Computed values

Task: estimate the PBEsol result for Sc2GaC (R3m, #160).
Answer: volume 16.7 Å³/atom

Q: What does SevenNet-l3i5+D3(BJ) (machine-learned potential) give for Zn2TiPbO6 (R3, #146)?
A: The C44 is 49.94 GPa, the ν_H is 0.344, the v_L (polycrystal) is 5.836 km s⁻¹, the polycrystalline transverse sound velocity is 2.845 km s⁻¹ and the θ_D from the mean sound velocity is 422.7 K.